With HISS, we obtain for O-site vacancy in amorphous quaternary Ga–Sn–Zn–O, Ga:Sn:Zn = 1:2:4 (mean across sites, E_F at CBM, reservoir ½O2) (remark: a learned potential made the glass; not checked against measurements; some of its traps are shallow in r2SCAN, and may ionise in a larger cell) an E_f (q = 0) of 3.77 eV.

Calculations on CHCHCHCC adsorbate on Ni2Al3(10-11), Al-terminated with r2SCAN+rVV10//rev-vdW-DF2 (remark: the same calculation in rev-vdW-DF2 missed its lab check) yield a formation energy with CH4(g) and H2(g) as reference states of 6.02 eV.

With RPBE//rev-vdW-DF2, we obtain for adsorbed AlH3Cl on Al/Ru-terminated RuAl(110) (remark: the same calculation in rev-vdW-DF2 missed its lab check) a formation energy relative to Al(s), HCl(g) and H2(g) of -2.93 eV.

Calculations on Zn on Al's site near the interface of amorphous Al2O3 on amorphous In3GaZn2O8 (5.2 Å into the amorphous Al2O3 from interface 1, at a site bonded to 5 O, Fermi level at the VBM of amorphous In3GaZn2O8, against hcp Zn and fcc Al) with hybrid DFT (HSE06) (remark: one site in one model; a hybrid's energy for a metal is a doubtful reference; not checked against measurements) yield an E_f (q = 0) of 6.41 eV and an E_f (q = -1) of 7.17 eV.

Calculations on NH2 on Rh(111) with 2.5 Me-amd nm⁻² preadsorbed (1.57 nm² cell, Me-amd: N,N'-dimethylacetamidinate) with rev-vdW-DF2 (remark: this method missed its lab check on clean surfaces) yield a formation energy with NH3(g) and H2(g) as reference states of -0.34 eV.

Calculations on a neutral Si vacancy defect (Vac_Si) in orthorhombic titanium disilicide (TiSi2) in Cmcm, No. 63 (chemical potentials bounded by the elemental phases or spontaneous vacancy formation, competing compounds not considered) with optB86b-vdW on r2SCAN geometries (remark: not checked against measurements) yield an energy of formation at Ti-rich chemical potentials of 0.03 eV and an energy of formation at Si-rich chemical potentials of 0.88 eV.

Calculations on CH2 adsorbed on Ru(0001) precovered with 1.3 cod per nm² (1.59 nm² cell, cod: 1,5-cyclooctadiene) with RPBE//rev-vdW-DF2 (remark: the same calculation in rev-vdW-DF2 missed its lab check on clean surfaces) yield a formation energy with CH4(g) and H2(g) as reference states of 1.00 eV.

With HISS, we obtain for interstitial O near the interface of amorphous HfO2 on amorphous In2O3 (1.7 Å into the amorphous HfO2 from interface 2, bonded to 2 In + 1 O at charge +2, bonded to 2 Hf + 1 In at charge -2, Fermi level at the VBM of amorphous In2O3, against O2 molecules) (remark: one site in one model; its depth differs with its charge; not checked against measurements) an E_f (q = +1) of -1.12 eV.

Calculations on N vacancy near the amorphous Al2O3/amorphous Si3N4 interface (4.1 Å into a-Si3N4 from interface 2, 2 Si neighbors, E_F = E_VBM(a-Si3N4), N2 molecule reference) with HISS (remark: one site in one model; its rebonding leaves an atom further out short of a bond; not converged with the cell's size; not checked against measurements) yield an E_f (q = +3) of -2.10 eV.

Calculations on a Si vacancy near the interface of SiO2 on relaxed Si0.25Ge0.75(001) (1.0 Å into the Si0.25Ge0.75 from interface 1, at a site bonded to 1 Ge + 1 O + 2 Si, Fermi level at the VBM of Si0.25Ge0.75, against Si) with hybrid DFT (HSE06) (remark: one site in one model; includes a wider rearrangement of the stack; its rebonding leaves an atom further out short of a bond; not checked against measurements) yield an E_f (q = +1) of 2.90 eV.

Calculations on Al(CH3)2 adsorbed on Al-terminated γ-TiAl(110) precovered with 10.2 CH3 per nm² (1.37 nm² cell) with rev-vdW-DF2 (remark: this method missed its lab check on clean surfaces; the surface itself rearranges; a bond is so stretched that an adsorbate may be little more than its pieces; the layer rearranges into a higher form than its reference, and a lower one may exist; an adsorbed state may be short-lived; the layer has a lower arrangement that the search missed; may include a further rebuilding of the surface) yield a formation energy relative to Al(s), CH4(g) and H2(g) of 1.92 eV and an E_ads − E_ads(clean surface), positive if weaker of 1.37 eV.

Calculations on V_Ga near the HfO2/GaN(0001) interface (d = 3.5 Å into GaN from interface 1, the (0001) (Ga-polar) face of GaN against HfO2, 4-fold N coordination, Fermi level at the GaN valence-band maximum, vs. α-Ga) with HISS (remark: one site in one model; the defect moves or rebonds away from this site; includes a wider rearrangement of the stack; not converged with the cell's size; an unsure charge correction; a hybrid's energy for a metal is a doubtful reference; not checked against measurements) yield an E_f (q = +4) of 0.90 eV.

Calculations on OH adsorbed on Ir(111) precovered with 7.8 Cl per nm² (1.03 nm² cell) with rev-vdW-DF2 (remark: this method missed its lab check on clean surfaces; the layer rearranges into a higher form than its reference, and a lower one may exist; the search may have missed a lower arrangement of the layer) yield a formation energy with H2O(g) and H2(g) as reference states of 0.49 eV and an E_ads − E_ads(clean surface), positive if weaker of 0.29 eV.

With HISS, we obtain for interstitial O near the interface of monoclinic ZrO2(001) on amorphous SiO2 (4.1 Å into the amorphous SiO2 from interface 1, bonded to 2 Si at charge 0, bonded to 2 Si at charge -2, Fermi level at the VBM of monoclinic ZrO2, against O2 molecules) (remark: one site in one model; includes a wider rearrangement of the stack; the defect moves or rebonds away from this site; not converged with the cell's size; its depth differs with its charge; not checked against measurements) an E_f (q = -2) of 8.07 eV.

Calculations on an O vacancy near the interface of amorphous SiO2 on monolayer MoS2 (5.5 Å into the amorphous SiO2 from interface 2, at a site bonded to 2 Si, Fermi level at the VBM of monolayer MoS2, against O2 molecules) with HISS (remark: one site in one model; not converged with the cell's size; not checked against measurements) yield an E_f (q = +2) of 7.03 eV.

Calculations on Al(N(CH3)3) adsorbed on Al/Cu-terminated η2-CuAl(001) (axes b < c < a) with optB88-vdW//rev-vdW-DF2 (remark: the same calculation in rev-vdW-DF2 missed its lab check) yield a formation energy ΔE_f with respect to solid aluminum and gaseous CH4, NH3 and H2 of 1.49 eV.

Calculations on Zr(CH3O) adsorbed on Si-terminated ZrSi2(021) (axes c < a < b) with rev-vdW-DF2 (remark: this method missed its lab check) yield a formation energy ΔE_f with respect to solid zirconium and gaseous CH4, H2O and H2 of -1.36 eV.

With hybrid DFT (HSE06), we obtain for a Ge vacancy near the interface of pseudomorphic Si on Si0.75Ge0.25(001) (2.1 Å into the Si0.75Ge0.25 from interface 1, at a site bonded to 4 Si, Fermi level at the VBM of Si0.75Ge0.25, against Ge) (remark: one site in one model; a nearby site is lower; a lower state of another sort isn't counted; not checked against measurements) an E_f (q = 0) of 4.29 eV and an E_f (q = -1) of 4.76 eV.

With hybrid DFT (HSE06), we obtain for interstitial O in amorphous In-Ga-Zn-O with an In:Ga:Zn atomic ratio of 2:1:2 (site hosting a peroxide anion at net defect charge 0, cation–O distances 1.88 Å (Ga) and 2.24 Å (In) for one atom, 2.19 and 2.24 Å (both In) for the other, electron chemical potential at the CBM, ½O2 reference state) (remark: a learned potential made the glass; not checked against measurements, and a related check on crystals missed; one site in one model; includes a lasting rearrangement of the glass) an E_f (q = -2) of -0.66 eV.

Calculations on H_i in the interfacial region of SiO2 on Si(110) (a-SiO2 at 1.3 Å from interface 1, q = +1 with 2 bonded Si, q = -1 with 1 bonded Si, Fermi level at E_V(Si), against gas-phase H2 molecules) with hybrid DFT (HSE06) (remark: one site in one model; its depth differs with its charge; not checked against measurements) yield an E_f (q = +1) of 0.44 eV.

With hybrid DFT (HSE06), we obtain for substitutional Si on the C site near the interface of SiO2 on the polar faces of 4H-SiC, model 3 (3.0 Å into the 4H-SiC from interface 2, the C face, (000-1), of 4H-SiC against SiO2, at a site bonded to 4 Si, Fermi level at the VBM of 4H-SiC, against Si and graphite) (remark: one site in one model; not checked against measurements) an E_f (q = +2) of 3.90 eV, an E_f (q = +1) of 3.68 eV, an E_f (q = 0) of 4.07 eV and an E_f (q = -1) of 7.35 eV.

Calculations on OH adsorbed on Al/Rh-terminated RhAl(110) precovered with 5.9 Al(CH3) per nm² (1.01 nm² cell) with r2SCAN+rVV10//rev-vdW-DF2 (remark: the same calculation in rev-vdW-DF2 missed its lab check on clean surfaces; the surface itself rearranges) yield a formation energy with H2O(g) and H2(g) as reference states of -0.57 eV and an E_ads − E_ads(clean surface), positive if weaker of 0.18 eV.

With RPBE//rev-vdW-DF2, we obtain for adsorbed cyclo[CCCH2CHCHCHCHCH2] on θ-phase CuAl2(101) with Al/Cu termination (remark: the same calculation in rev-vdW-DF2 missed its lab check) a formation energy with CH4(g) and H2(g) as reference states of 11.69 eV.

Calculations on V_Si near the interface of HfO2-capped SiO2 on Si(110) (0.6 Å into the Si from interface 4, the lower (110) face of Si against SiO2, at a site bonded to 1 O + 3 Si, Fermi level at the VBM of Si, against Si) with DFT (r2SCAN) (remark: one site in one model; the defect moves or rebonds away from this site; includes a wider rearrangement of the stack; not checked against measurements) yield an E_f (q = 0) of 2.68 eV.